Calculated properties

Within DD-RSH-CAM, a Nb substitutional on Ga (Nb_Ga) in luzonite-type Ga3AlAs4 (alloy with ordered site occupancies) is found to have a minimum Nb–As interatomic distance in charge state +1 of 2.49 Å, a Δr(Nb) from the lattice site, q = +1 of 0.03 Å, a minimum Nb–As interatomic distance in charge state 0 of 2.53 Å and a Δr(Nb) from the lattice site, q = 0 of 0.01 Å.